Simulation summary

monoclinic CuAg3Cd2I8 in #5 was studied in r2SCAN meta-GGA, where its energy of mixing from Ag2CdI4 and Cu2CdI4 in the I-42m structure equals 1.375 meV/atom.